compound & case & method & remark & result \\
\hline
shorted FeCAP made of (001)-oriented Pca21 Hf$_{0.5}$Zr$_{0.5}$O$_2$ and (100)-oriented, oxygen-terminated RuO$_2$ electrodes & 4 cation planes thick, ordered alloy, rutile RuO2 strained to fit the film, abrupt single-domain model, polarization counted from cubic fluorite, polarity named as it started, planes counted from the interface that the polarization points away from & r2SCAN+rVV10 & not checked against measurements; the film distorted out of its phase & layer-resolved density of states at E$_F$ for cation layer 1 0.049 per eV per cation; layer-resolved density of states at E$_F$ for cation layer 2 0.0028 per eV per cation; layer-resolved density of states at E$_F$ for cation layer 3 0.0032 per eV per cation; layer-resolved density of states at E$_F$ for cation layer 4 0.058 per eV per cation \\
α-cristobalite SiO$_2$(101) with a single-silanol density of 4.9 nm⁻² & band of the Si-I stretch of I bonded to Si (mixed with the skeletal bend at SiH2 bonded to I and O; one mode per cell) at the reacting site before the step O-SiH2I* + H2O → O-SiH2(OH)* + HI (earlier: SiH2I2 binds at O-H and loses I as HI), slab model with a cell area of 1.6 nm² & r2SCAN+rVV10 & not checked against measurements; less sure, as it couples to atoms that were held & I$_{IR}$ per cell (E ⊥ surface) 4.9 km/mol \\
amorphous 1:1:2 indium-gallium-zinc oxide & Zn atom (bonded to 4 O; 2.85 Å from the defect) at interstitial H (charge +1; as a hydroxyl; nearest metals Zn at 2.5 Å, Zn at 2.6 Å, In at 2.8 Å, Zn at 2.8 Å and Zn at 2.9 Å) & r2SCAN & such values missed their lab check; a learned potential made the glass & ⁶⁷Zn NQCC (C_Q) 27.6 MHz; asymmetry parameter of the nuclear quadrupole interaction 0.77 \\
AlH$_2$(C$_2$H$_4$) + H⁺ + 2e⁻ channel in the electron ionization of gas-phase AlH$_3$(C$_2$H$_4$) & - & ωB97M-V//ωB97X-D3(BJ) & not checked against measurements & thermochemical threshold E$_{th}$(0 K) 16.31 eV \\
elementary step MoO$_2$Br$_2$* → MoO$_2$Br* + Br* on Si-terminated MoSi$_2$(10-11) (hexagonal phase) & - & harmonic transition-state theory on rev-vdW-DF2 & this method missed its lab check on barriers; the surface itself rearranges & lg(k$_{rev}$/s⁻¹) at 300 °C, site-normalised, unit coverages 7.5 \\
aqueous [PtCl(OH)(H2O)2] & square planar, singlet & ωB97M-V/SMD//B3LYP-D4 with no outer waters & - & net atomic charge of platinum from intrinsic atomic orbitals 0.78 e; net charge on the Cl ligand from IAO population analysis -0.56 e; mean IAO partial charge on the H₂O ligands 0.19 e; net IAO charge on coordinated hydroxide -0.59 e; charge of the most positive hydrogen atom in the intrinsic atomic orbital basis 0.448 e \\
TiO$_2$ with an amorphous structure & one He atom, static geometry at the minimum-energy site of one simulation cell, centre 2.32 Å from the closest atom of the guest-free glass, closest contact He···O = 2.40 Å & r2SCAN+rVV10 & a learned potential made the glass & Bader charge on He -0.03 e; Δr$_{max}$ of the host atoms 0.08 angstrom; energy cost of deforming the glass 0.02 eV \\
the aqueous cleavage of the Si-Si bond of SiH(SiH3)2-SiH3 (a cluster model of silicon) by F⁻ with NH4⁺ & 3 further explicit waters, etchant at 1 mol/L, its parts already together, associative path & PBE0-D3(BJ)/SMD//B3LYP-D4 & this method missed its lab check & G(product complex) − G(separated reactants) at 25 °C 11.2 kJ mol⁻¹ \\